Compound; Space group; Case; Method; Remark; Result
tetragonal CaSi3; I4/mmm; -; HSE12; -; DOS near EF (about ±0.4 eV) 0.262 states/eV per atom
monoclinic SrNiAs2; C2/c; Ge substitutional on As (4-fold site), 1 out of 16; HISS; -; DOS near EF (about ±0.4 eV) 0.292 states/eV per atom
rhombohedral PdNi3Ga3Al; R3; neutral antisite Ni on the Al sublattice, 32-site supercell; DFT (PBEsol); -; DOS near EF (about ±0.4 eV) 0.499 states/eV per atom
rhombohedral Ni2CuAl4; R3m; -; DFT (PBEsol); -; DOS near EF (about ±0.4 eV) 0.484 states/eV per atom
tetragonal Au4Al; I4/m; neutral antisite Al on the Au sublattice, 25-site supercell; hybrid DFT (HSE06); -; DOS near EF (about ±0.4 eV) 0.226 states/eV per atom
Pt2SSe3; Cm; -; rVV10; -; DOS near EF (about ±0.4 eV) 0.253 states/eV per atom
Hf3Rh2PdAl3; P31m; neutral Hf-on-Al antisite, 27-atom cell; DFT (r2SCAN); -; DOS near EF (about ±0.4 eV) 0.503 states/eV per atom
V4AuSiC2; P-6m2; neutral V-on-Au antisite, 32-atom cell; hybrid DFT (HSE06); -; DOS near EF (about ±0.4 eV) 0.473 states/eV per atom
cubic ZrRhZnIn; F-43m; neutral Zn monovacancy, 32-site supercell; hybrid DFT (HSE06); -; DOS near EF (about ±0.4 eV) 0.410 states/eV per atom
V2Pt9Ag; P4/mmm; Ir substituting for Pt (site 1 of 4), 1 in 18; DFT (r2SCAN); -; "DOS near EF (about ±0.4 eV) 0.889 states/eV per atom; spin polarization near EF 26.61 %; largest local spin magnetic moment μ_spin 1.397 Bohr magnetons"
rhombohedral Hf4MoC3N2; R-3m; neutral C monovacancy (next to 6 Hf), 30-site supercell; DFT (PBEsol); -; DOS near EF (about ±0.4 eV) 0.307 states/eV per atom
cubic FeCo2Ga; Fm-3m; Sb substitutional on Co, 1 out of 16; BEEF-vdW; -; "DOS near EF (about ±0.4 eV) 0.603 states/eV per atom; spin polarization near EF -39.18 %; net magnetic moment of the simulation cell (spin only) 41.47 Bohr magnetons; largest local spin magnetic moment μ_spin 2.832 Bohr magnetons"
tetragonal SrPt2GaGe; P4/nmm; neutral Pt monovacancy (4-fold site), 30-site supercell; r2SCAN+SOC; -; DOS near EF (about ±0.4 eV) 0.498 states/eV per atom
trigonal La3Rh9B2Ge; P-3m1; neutral interstitial B, 30-site supercell; mBEEF; -; DOS near EF (about ±0.4 eV) 0.365 states/eV per atom
tetragonal Nb3B2; P4/mbm; -; DFT (LDA); -; DOS near EF (about ±0.4 eV) 0.327 states/eV per atom
FeSi2; P4/mmm; -; hybrid DFT (HSE06); -; DOS near EF (about ±0.4 eV) 0.273 states/eV per atom
Nb4Mn4Ru4AlGa3; P-43m; -; DFT (r2SCAN); -; "DOS near EF (about ±0.4 eV) 0.662 states/eV per atom; spin polarization near EF -90.43 %; largest local spin magnetic moment μ_spin 1.284 Bohr magnetons"
orthorhombic Ru3CoNi2Al6; Amm2; Ag substitutional on Ru (next to 8 Al, 2 Co, 1 Ni and 3 Ru), 1 out of 6; WC; -; DOS near EF (about ±0.4 eV) 0.393 states/eV per atom
Mn3Fe8Si5; Pm-3m; neutral Si vacancy (site 2 of 3), 32-atom cell; DFT (r2SCAN); doubtful; "DOS near EF (about ±0.4 eV) 0.532 states/eV per atom; spin polarization near EF 71.03 %; net magnetic moment of the simulation cell (spin only) 14.03 Bohr magnetons; largest local spin magnetic moment μ_spin 2.781 Bohr magnetons"
orthorhombic LaPt4Zn; Cmmm; Mg substitutional on Zn, 1 out of 6; hybrid DFT (HSE06); -; DOS near EF (about ±0.4 eV) 0.328 states/eV per atom
Cr8C5P3; C2; -; DFT (r2SCAN); -; DOS near EF (about ±0.4 eV) 0.535 states/eV per atom
δ′-niobium(III) nitride; P63/mmc; -; mBEEF; -; DOS near EF (about ±0.4 eV) 0.200 states/eV per atom
orthorhombic SrBiAs; Cmcm; -; vdW-DF3-opt1; doubtful; DOS near EF (about ±0.4 eV) 0.370 states/eV per atom
CoRuNi4Cu6; Cm; -; DFT (PBEsol); -; "DOS near EF (about ±0.4 eV) 1.046 states/eV per atom; spin polarization near EF -19.26 %; largest local spin magnetic moment μ_spin 1.286 Bohr magnetons; mixing enthalpy with respect to Pm RuNi2Cu3 and Pm CoNi2Cu3 7.400 meV per atom"
trigonal ZrIrAs; P31m; -; hybrid DFT (HSE06); -; DOS near EF (about ±0.4 eV) 0.437 states/eV per atom
V5B2Ge; Fmmm; -; BLYP; -; DOS near EF (about ±0.4 eV) 0.511 states/eV per atom
CuNi2In; Cmcm; -; DFT (r2SCAN); -; "DOS near EF (about ±0.4 eV) 0.535 states/eV per atom; mixing enthalpy with respect to P63/mmc Cu3In and P63/mmc Ni3In -21.40 meV per atom"
Ni2In3; P-3m1; Ta substituting for Ni, 1 in 12; DFT (LDA); -; DOS near EF (about ±0.4 eV) 0.433 states/eV per atom
tetragonal Hf2RhAu3; P4mm; Mn substitutional on Hf (next to 6 Au and 4 Rh), 1 out of 8; DFT (r2SCAN); -; "DOS near EF (about ±0.4 eV) 0.439 states/eV per atom; spin polarization near EF 7.82 %; net magnetic moment of the simulation cell (spin only) 4.448 Bohr magnetons; largest local spin magnetic moment μ_spin 4.287 Bohr magnetons"
cubic YZr3N4; Pm-3m; neutral Y monovacancy, 32-site supercell; DFT (r2SCAN); -; DOS near EF (about ±0.4 eV) 0.235 states/eV per atom
δ-Pd2Al3; P-3m1; Li substitutional on Pd, 1 out of 18; hybrid DFT (HSE06); -; DOS near EF (about ±0.4 eV) 0.209 states/eV per atom
trigonal Hf3NbS8; P-3m1; P substitutional on S (site 3 of 4), 1 out of 24; r2SCAN+D3(BJ); -; DOS near EF (about ±0.4 eV) 0.320 states/eV per atom